DFT results

DFT (LDA) predicts that MoBaO$_{4}$ in P2$_{1}$/m has an energy relative to the I41/a structure of 54.93 meV/atom. PET-MAD-S 1.6 (machine-learned potential) gives WSrO$_{4}$ in Cmc2$_{1}$ an energy relative to the I41/a structure of 102.8 meV/atom. TPSS predicts that NbYO$_{4}$ in C2/m (remark: doubtful: it includes the strain energy of another functional's geometry) has an energy relative to the I41/a structure of 67.27 meV/atom. hybrid DFT (HSE06) gives scheelite-type WPbO$_{4}$ in I4$_{1}$/a (C2/c starting geometry) (remark: doubtful: it includes the strain energy of another functional's geometry) an energy relative to the I41/a structure of 0.010 meV/atom.